First-principles data

Task: estimate the ωB97M-V/SMD//B3LYP-D4 result for the aqueous cleavage of the Si-N bond of Si(NH2)3-NHSiH3 (a cluster model of silicon nitride) by HF with HCl (3 further explicit waters, etchant at 1 mol/L, its parts already together, associative path) (remark: this method missed its lab check).
Answer: ΔE(IM3, adduct) relative to separated reactants -252.0 kJ mol⁻¹, ΔE_el(TS4, H transfer) vs. separated reactants -206.2 kJ mol⁻¹, IM4 adduct electronic energy relative to the sum of the isolated reactant energies -212.2 kJ mol⁻¹, electronic energy of the fifth transition state relative to the separated reactants (H transfer) -202.2 kJ/mol, fifth-intermediate (adduct) electronic energy referenced to the reactants at infinite separation -222.5 kJ mol⁻¹ and electronic energy of the sixth transition state relative to the separated reactants (Si-N breaks) -193.8 kJ/mol

Q: What does scalar-relativistic LDA give for a pair of neutral Pd and Hf atoms in vacuum (lowest electronic state found, classical scattering by the repulsive part of the potential, by centre-of-mass energy) (remark: not checked against measurements)?
A: The transport cross section at 100 eV is 4.77 Å², the transport cross section at 300 eV is 3.22 Å², the transport cross section at 1000 eV is 1.92 Å² and the transport cross section at 3000 eV is 1.09 Å².

Q: What does optB88-vdW on rev-vdW-DF2 geometries give for an ordered monolayer of the thiol C12H26S (R-SH → RS* + H*, R = dodecyl, H* on a surface anion) on clean (101) facet of anatase-phase TiO2 (remark: this kind of calculation missed its lab check; at one density or more, protons moved, so the layer isn't quite the equation's product)?
A: The coverage Γ of lowest E per molecule (tested at 2.58, 3.45 and 5.17) is 2.58 molecules/nm².

Q: What does r2SCAN molecular dynamics give for one impact of a neutral 5 eV H atom on adsorbate-free buckled-dimer Si(100)-p(2×2) surface (incident along the normal, aimed at a point 0.1 Å from the highest Si atom, on a line that passes 0.10 Å from Si at the top and 1.82 Å from Si 1.4 Å below the top, slab at 0 K, depths below the host's highest atom, negative above it) (remark: one trajectory, not a mean)?
A: The ΔE_pot at 0.3 fs is -0.13 eV, the ΔE_pot at 2.3 fs is -0.57 eV, the ΔE_pot at 4.1 fs is -2.31 eV, the ΔE_pot at 5.8 fs is -1.43 eV, the ΔE_pot at 6.9 fs is 4.74 eV and the ΔE_pot at 8.7 fs is -2.73 eV.

Q: What does LAK + Landauer transport give for Ti-decorated Σ5 (210)[001] symmetric tilt GB in face-centred cubic Cu (substituting for Cu, 7.0 solute atoms per nm²) (remark: the same calculation in r2SCAN missed its lab check on pure metals' clean boundaries; the solute changed the boundary's structure; may not be converged; the boundary changed form in its last relaxation)?
A: The impurity-induced excess boundary resistance (resistance × area) is 0.607 fΩ m², the AR is 0.752 fΩ m², the electron reflection coefficient R (mean) is 46.5 % and the area-normalized Landauer conductance is 0.6177 ×10¹⁵ S/m².

Task: estimate the r2SCAN+rVV10 result for SiH2(NHtBu)2 adsorbed on TiN(111), with a full layer of NH in the places of the next N (coverage 0.68 per nm², intact) (remark: an idealized termination).
Answer: min. nonbonded d(H···H), adsorbate-surface 2.03 Å

Q: What does r2SCAN-D4//PBE0-D3(BJ) give for the gas-phase reaction Ni(MeCp)2 + H2 → Ni(MeCp)H + MeCpH (remark: not checked against measurements; the saddle lies below the separated products; oxidative addition wasn't searched)?
A: The enthalpy of activation, ΔH‡, at T = 298 K for a single step, with separated reactants as the zero of enthalpy is 135.8 kJ mol⁻¹.

Q: What does scalar-relativistic r2SCAN give for a pair of neutral Ru and Rh atoms in vacuum (lowest electronic state found, relative to the separate atoms) (remark: not checked against measurements)?
A: The interaction energy at a separation of 0.7 Å is 945.4 eV, the interaction energy at a separation of 0.8 Å is 544.0 eV, the interaction energy at a separation of 0.9 Å is 316.8 eV, the interaction energy at a separation of 1 Å is 188.1 eV, the interaction energy at a separation of 1.1 Å is 112.3 eV and the interaction energy at a separation of 1.2 Å is 66.67 eV.

Task: estimate the r2SCAN+rVV10 result for wz-AlN:Zn,Zr with 12.5% Zn and 12.5% Zr as percentages of all cation sites (stress-free, one quasi-random Al36Zn6Zr6N48 cell, single domain) (remark: this method missed its lab check).
Answer: piezoelectric strain coefficient d33 11.8 pm/V, piezoelectric strain coefficient d31 -4.5 pm/V, piezoelectric strain coefficient d15 -3.0 pm/V and effective piezoelectric coefficient d33,f of a clamped film along c 7.87 pm/V

Task: estimate the optB88-vdW on rev-vdW-DF2 geometries result for an ordered monolayer of the phosphonic acid C12H27O3P (R-PO(OH)2 → RPO3H* + ½ H2, R = dodecyl) on clean Mo(110) single-crystal surface (4.09 molecules per nm², 2 per cell) (remark: not checked against measurements).
Answer: ΔE_rxn per molecule (vs uncoated surface + gas, negative if favourable) -4.14 eV

Task: estimate the CCSD(T)//PBE0-D3(BJ) result for the gas-phase reaction Ir(MeCp)(chd) + HF → IrF(chd) + MeCpH (chd: 1,3-cyclohexadiene) (remark: not checked against measurements).
Answer: molar enthalpy of reaction, Δ_rH_m, at 298 K 186.0 kJ mol⁻¹

Task: estimate the r2SCAN+rVV10 result for the reaction Hf* + 4 F* + 4 HCl(g) → Hf vacancy + HfCl4(g) + 4 HF(g) at a top Hf atom (originally bonded to 6 F) on (100) HfF4 surface (1.52 nm² cell) (remark: this method missed its lab check on which materials etch).
Answer: overall reaction energy per atom removed 4.41 eV